Calculated properties

With HSE06, we obtain for Gd on Al's site in GaAl7N8 (space group Cm) (an ordered alloy, on the 2a site with 4 N neighbours at a mean 1.90 Å) a nearest-neighbor Gd-N distance (charge state +1) of 2.18 Å, a distance of the Gd atom from the lattice site, charge +1 of 0.17 Å, a nearest-neighbor Gd-N distance (charge state 0) of 2.18 Å and a distance of the Gd atom from the lattice site, charge 0 of 0.05 Å.
With r2SCAN-D4/SMD//B3LYP-D4, we obtain for the aqueous cleavage of the Si-O bond of Si(OSiH3)(OH)F-OSiH3 (a cluster model of SiO2) by water (helped by NH3) (3 further explicit waters, etchant at 1 mol/L, associative path) (remark: this method missed its lab check) a maximum Gibbs energy rise from the reactants or any minimum to a later transition state at 25 °C of 45.0 kJ/mol and a log₁₀(k_TST/s⁻¹) per bond (25 °C, [etchant] = 1 M) of 4.9.
Calculations on the removal of one surface atom as Rh(g) on Rh(111) slab, initially bare, with O surface coverage of 24.1 atoms per square nanometre (simulation cell with a 0.75 nm² cross-section parallel to the surface) with r2SCAN+rVV10 (remark: not checked against measurements; a rebuilt layer, which a real surface needn't reach; an upper bound; r2SCAN+rVV10's magnetism here may be an artefact) yield an energy of removal at the most favourable site found, using surface ligands where any are needed of 6.79 eV.
Calculations on gaseous IrOF2 (name: difluorooxoiridium) with binary-encounter-Bethe (BEB) theory on Hartree-Fock orbitals with an ωB97M-V threshold (remark: not checked against measurements) yield a total electron-impact ionization cross section Q_ion(12 eV) of 0.0348 Å².